r2SCAN run on SiC (silicon carbide) in P6_3mc, Sc on the Si sublattice at the C-terminated core of the Frank partial dislocation of vacancy character, 4H, 1/4[0001] Burgers vector, ⟨11-20⟩ line, (0001) fault, lowest core configuration found, one defect per 12.3 Å of dislocation line finished: shortest interatomic distance from Sc in the bulk crystal (charge state -1) = 2.11 angstrom, Lowdin charge of Sc, bulk defect in charge state -1 = 1.06 e
r2SCAN run on one extra Sc atom in amorphous SiC:H containing 42% H, net charge +3, mean of per-cell minimum-energy sites (remark: this method missed its lab check; the glass is a bond-switching model; charge or spin leaves the guest in some cells) finished: distance between Sc and the closest atom = 2.01 angstrom
r2SCAN run on AlN (aluminum nitride) in P6_3mc, Sc substituting for Al at a c-type threading screw dislocation (TSD), [0001] Burgers vector, [0001] line, energetically preferred core among those found, defect–defect distance along the line 10.0 Å finished: d_NN(Sc) at the dislocation core, q = 0 = 2.17 angstrom, q_Löwdin(Sc) at the dislocation core, defect charge q = 0 = 1.34 e, distance from the dislocation core center to the most stable site, q = 0 = 1.9 angstrom, Voronoi excess volume, before segregation, of its most favourable core site at charge 0 = 18.8 %